Computed values

Q: What does PBE give for CsScMoWO8 in P3m1?
A: The density ρ is 3.843 g/cm³, the mean nearest-neighbour distance is 1.937 Å, the unit-cell edge length a is 5.893 Å, the unit cell dimension c is 8.414 Å, the average distance from Mo to its 4 nearest neighbors is 1.776 Å and the average distance from W to its 4 nearest neighbors is 1.788 Å.

Task: estimate the r2SCAN result for monoclinic Ta3Nb3As5P in Cm, No. 8.
Answer: density ρ 9.868 g/cm³, mean nearest-neighbour distance 2.588 Å, unit-cell edge length a 12.20 Å, lattice parameter b 3.419 Å, unit cell dimension c 10.32 Å and ∠(a, c) of the conventional cell 106.4 deg

Q: What does PBE give for orthorhombic ZnGeAsP in I212121, No. 24?
A: The density ρ is 4.619 g/cm³, the mean nearest-neighbour distance is 2.404 Å, the unit-cell edge length a is 5.593 Å, the lattice parameter b is 5.640 Å, the unit cell dimension c is 11.12 Å and the average distance from P to its 4 nearest neighbors is 2.388 Å.

Q: What does PBEsol give for triclinic ordered CaHf0.25Zr0.75Te3 in P-1, No. 2?
A: The density ρ is 5.983 g/cm³, the mean nearest-neighbour distance is 2.909 Å, the unit-cell edge length a is 7.153 Å, the lattice parameter b is 7.817 Å, the unit cell dimension c is 10.64 Å and the average distance from Hf to its 6 nearest neighbors is 2.857 Å.

Task: estimate the PBE result for tetragonal ordered MgSn0.5Si0.5P2 in I-4, No. 82.
Answer: density ρ 2.845 g/cm³, mean nearest-neighbour distance 2.375 Å, unit-cell edge length a 5.828 Å, unit cell dimension c 10.97 Å, average distance from Si to its 4 nearest neighbors 2.268 Å and average distance from Sn to its 4 nearest neighbors 2.540 Å

Q: What does r2SCAN give for cubic CaMg3Se4 in Pm-3m, No. 221?
A: The density ρ is 4.037 g/cm³, the mean nearest-neighbour distance is 2.804 Å, the unit-cell edge length a is 5.608 Å, the average distance from Mg to its 6 nearest neighbors is 2.804 Å and the average distance from Ca to its 6 nearest neighbors is 2.804 Å.

Task: estimate the r²SCAN+D3(BJ) result for As4S4TeSe in Imm2.
Answer: density ρ 3.731 g/cm³, mean nearest-neighbour distance 2.331 Å, unit-cell edge length a 6.295 Å, lattice parameter b 6.363 Å, unit cell dimension c 14.10 Å and average distance from Te to its 2 nearest neighbors 2.703 Å

Task: estimate the PBEsol result for orthorhombic ordered Ba0.5Sr0.5Ti0.5Zr0.5O3 in Pmmm, No. 47.
Answer: density ρ 5.738 g/cm³, mean nearest-neighbour distance 2.161 Å, unit-cell edge length a 4.074 Å, lattice parameter b 5.713 Å, unit cell dimension c 5.719 Å and average distance from Ba to its 12 nearest neighbors 2.879 Å

Q: What does PBEsol give for monoclinic ordered Al0.5Ga1.5O3 in Cm, No. 8?
A: The density ρ is 5.394 g/cm³, the mean nearest-neighbour distance is 1.857 Å, the unit-cell edge length a is 12.15 Å, the lattice parameter b is 3.005 Å, the unit cell dimension c is 5.772 Å and the ∠(a, c) of the conventional cell is 104.0 deg.

Task: estimate the PBE+D3(BJ) result for trigonal ordered Hf0.5Zr0.25Ti0.25Cl3 in P-31m, No. 162.
Answer: density ρ 3.757 g/cm³, mean nearest-neighbour distance 2.492 Å, unit-cell edge length a 6.300 Å, unit cell dimension c 11.85 Å, average distance from Zr to its 6 nearest neighbors 2.537 Å and average distance from Ti to its 6 nearest neighbors 2.466 Å

Task: estimate the PBE result for RbKSn2O3 in R-3m.
Answer: density ρ 4.142 g/cm³, mean nearest-neighbour distance 2.365 Å, unit-cell edge length a 6.217 Å, unit cell dimension c 14.73 Å, average distance from K to its 6 nearest neighbors 3.041 Å and average distance from Rb to its 6 nearest neighbors 3.109 Å

Task: estimate the PBE result for monoclinic ordered Ga0.25Al0.75P0.25Sb0.5As0.25 in Pm, No. 6.
Answer: density ρ 3.998 g/cm³, mean nearest-neighbour distance 2.494 Å, unit-cell edge length a 7.237 Å, lattice parameter b 4.186 Å, unit cell dimension c 7.266 Å and ∠(a, c) of the conventional cell 109.3 deg

Task: estimate the PBE result for orthorhombic Nb2O5 in Pbam, No. 55.
Answer: density ρ 3.533 g/cm³, mean nearest-neighbour distance 1.855 Å, unit-cell edge length a 5.740 Å, lattice parameter b 12.13 Å, unit cell dimension c 3.588 Å and average distance from Nb to its 5 nearest neighbors 1.940 Å
In the lab, Nb2O5 (phase not stated) shows a density of 4.47 g/cm³ (theoretical (fully dense)).

Q: What does r2SCAN give for monoclinic ordered Sn0.5Si2.5N4 in Pm, No. 6?
A: The density ρ is 3.897 g/cm³, the mean nearest-neighbour distance is 1.748 Å, the unit-cell edge length a is 7.715 Å, the lattice parameter b is 2.985 Å, the unit cell dimension c is 7.855 Å and the ∠(a, c) of the conventional cell is 119.0 deg.

Q: What does PBE give for tetragonal ordered Sn0.875Si0.125 in I-42m, No. 121?
A: The density ρ is 6.667 g/cm³, the mean nearest-neighbour distance is 2.893 Å, the unit-cell edge length a is 8.244 Å, the unit cell dimension c is 6.297 Å, the average distance from Sn to its 6 nearest neighbors is 3.095 Å and the average distance from Si to its 6 nearest neighbors is 2.903 Å.

Task: estimate the PBEsol result for monoclinic Ga3AsSbP in Cm, No. 8.
Answer: density ρ 5.140 g/cm³, mean nearest-neighbour distance 2.421 Å, unit-cell edge length a 20.97 Å, lattice parameter b 4.043 Å, unit cell dimension c 6.659 Å and ∠(a, c) of the conventional cell 90.01 deg

Q: What does PBEsol give for orthorhombic Zn2CdS3 in Cmc21, No. 36?
A: The density ρ is 4.489 g/cm³, the mean nearest-neighbour distance is 2.355 Å, the unit-cell edge length a is 11.69 Å, the lattice parameter b is 6.753 Å, the unit cell dimension c is 6.360 Å and the average distance from Zn to its 4 nearest neighbors is 2.324 Å.

Q: What does PBEsol give for cubic TiW3 in Fm-3m, No. 225?
A: The density ρ is 16.03 g/cm³, the mean nearest-neighbour distance is 2.722 Å, the unit-cell edge length a is 6.286 Å, the average distance from W to its 8 nearest neighbors is 2.722 Å and the average distance from Ti to its 8 nearest neighbors is 2.722 Å.

Task: estimate the PBEsol result for cubic Co3Ir in Pm-3m, No. 221.
Answer: density ρ 13.70 g/cm³, mean nearest-neighbour distance 2.510 Å, unit-cell edge length a 3.550 Å, average distance from Ir to its 12 nearest neighbors 2.510 Å and average distance from Co to its 12 nearest neighbors 2.510 Å

Q: What does PBEsol give for orthorhombic ordered Sc0.25In0.25Al0.25Ga0.25N in Imma, No. 74?
A: The density ρ is 6.260 g/cm³, the mean nearest-neighbour distance is 2.126 Å, the unit-cell edge length a is 6.137 Å, the lattice parameter b is 6.225 Å, the unit cell dimension c is 8.679 Å and the average distance from Al to its 6 nearest neighbors is 2.085 Å.

Task: estimate the PBEsol result for monoclinic RbAgTiO3 in C2/c, No. 15.
Answer: density ρ 4.966 g/cm³, mean nearest-neighbour distance 2.040 Å, unit-cell edge length a 6.387 Å, lattice parameter b 11.07 Å, unit cell dimension c 5.552 Å and ∠(a, c) of the conventional cell 99.94 deg

Task: estimate the PBEsol result for monoclinic Co2AgPd in P2/m, No. 10.
Answer: density ρ 10.44 g/cm³, mean nearest-neighbour distance 2.647 Å, average distance from Ag to its 12 nearest neighbors 2.653 Å and average distance from Pd to its 12 nearest neighbors 2.653 Å

Task: estimate the PBE result for monoclinic Mg9ZnCd2O12 in C2/m, No. 12.
Answer: density ρ 4.692 g/cm³, mean nearest-neighbour distance 2.135 Å, unit-cell edge length a 5.320 Å, lattice parameter b 9.214 Å, unit cell dimension c 10.28 Å and ∠(a, c) of the conventional cell 99.93 deg

Q: What does PBE give for VMoCo4 in C2/m?
A: The density ρ is 8.993 g/cm³, the mean nearest-neighbour distance is 2.507 Å, the unit-cell edge length a is 4.399 Å, the lattice parameter b is 7.710 Å, the unit cell dimension c is 4.400 Å and the ∠(a, c) of the conventional cell is 108.8 deg.